Calculated properties

Q: What does a collision-limit estimate on CCSD(T)//PBE0-D3(BJ) give for the gas-phase reaction Rh(MeCp)(chd) → Rh(MeCp) + chd (chd: 1,3-cyclohexadiene) (remark: not checked against measurements)?
A: The log10 of an upper bound on the high-pressure rate constant in s⁻¹ (200 °C) is -19.2, the log10 of an upper bound on the high-pressure rate constant in s⁻¹ (300 °C) is -12.2 and the log10 of an upper bound on the high-pressure rate constant in s⁻¹ (400 °C) is -7.3.

Task: estimate the a collision-limit estimate on ωB97M-V//PBE0-D3(BJ) result for the gas-phase reaction Cr(CO)4 → Cr(CO)3 + CO (remark: not checked against measurements; unsure, as CCSD(T) disagrees; a ground state's spin is unsure).
Answer: log10 of an upper bound on the high-pressure rate constant in s⁻¹ (200 °C) 6.2, log10 of an upper bound on the high-pressure rate constant in s⁻¹ (300 °C) 8.6 and log10 of an upper bound on the high-pressure rate constant in s⁻¹ (400 °C) 10.2